DFT results

Formula  Case  Method  Remark  ¹⁸³W Fermi contact coupling a_iso [MHz]
monoclinic hafnium oxide  W_Hf-Sc_Hf complex, charge -1, spin 1, about C1 symmetry, nucleus: W with 7 O at 1.99 to 2.21 Å, part of the defect and with the most spin  PBEsol on HSE06 geometries  transition-metal guests' couplings missed their lab check; much of the isotropic part may be the PAW potential's error; the PAW potential made test molecules' isotropic parts too large; the orbital term is left out, and may be large; the isotropic part lacks core polarization  -108